{"compound": "monoclinic HfO2", "space_group": "P21/c", "system": "La on Hf's site next to interstitial Li, charge +1, spin 1/2, about C1 symmetry, nucleus: Hf with 7 O at 2.03 to 2.73 Å and 1 Li at 2.58 Å, 2.73 Å from the atom with the most spin", "method": "DD-PBE0 on HSE06 geometries", "remark": "the isotropic part lacks core polarization", "isotropic component of the ¹⁷⁷Hf hyperfine tensor [MHz]": -13.1, "¹⁷⁷Hf anisotropic hyperfine parameter b (A∥ = a + 2b) [MHz]": -0.41}